Sr2MgAu3As4 (P-4m2) by r2SCAN -> mean Bader charge (Sr) 1.48 e, mean Bader charge (Mg) 1.61 e, mean Bader charge (Au) -0.63 e, mean Bader charge (As) -0.67 e
platinum(II) sulfate (Cc) by r2SCAN+rVV10 -> volume 13.7 Å³ per atom